Formula	Space group	Case	Functional	Remark	Result	experiment
β-Sn	I41/amd	(101) surface, 14.2 Å film	WC	-	E_vac − EF 4.03 eV	Sn (A5, I41/amd): work function = 4.31 eV (photoelectric)
gallium phosphide	P3m1, no. 156	Si_P center, site fraction 1/18	PBE+D3(BJ)	doubtful: it includes the strain energy of another functional's geometry	ΔE_sub 1.80 eV	-
(100) Co4Ru3 surface	C2/m, no. 12	12.4 Å thick layer	DFT-LDA	-	mean nearest-neighbour distance 2.415 Å; slab thickness between the outermost nuclei 11.49 Å; minimum interatomic distance 2.357 Å	-
AlBN2	P3m1	(11-20) surface, 5.7 Å film	LAK	-	calculated lowest direct bandgap 2.746 eV	-
(001) scheelite-type strontium molybdate surface	-	12.2 Å thick layer	DFT-LDA	doubtful: it includes the strain energy of another functional's geometry	surface formation energy 0.69 J/m2	-
LaScYSbO6	R3	-	HSE06 hybrid DFT	-	calculated energy band gap 4.01 eV	-
AlGaMgO4	Imma, no. 74	neutral V_O center (next to 2 Al, 1 Ga and 1 Mg), 28-atom cell, μi = μi(pure element)	PBE+D3	doubtful: it includes the strain energy of another functional's geometry	formation enthalpy 6.06 eV	-
tetradymite-type Sb2SeTe2	-	ultrathin sheet, N = 2 layers	PBE+D3(BJ)	-	conduction band minimum below the vacuum level 4.32 eV	-
(10-10) hcp copper surface	-	10.9 Å thick layer	DFT-LDA	-	density of electronic states g(E) within roughly 0.2 eV on either side of the Fermi level 0.354 states/eV per atom	-
HfTe2	P-3m1	Ti substituting for Hf, 1 in 9	PBE+D3(BJ)	-	density of electronic states g(E) within roughly 0.4 eV on either side of the Fermi level 0.310 states/eV per atom	-
Co2Ni3CuAl6	Pmm2	-	PET-OMat-S (machine-learned potential)	-	formation energy from the elements -0.57 eV/atom	-
(11-20) ordered Cd0.5Hg0.5Se surface	P3m1, no. 156	8.7 Å thick layer	revPBE	-	conduction band minimum below the vacuum level 4.14 eV	-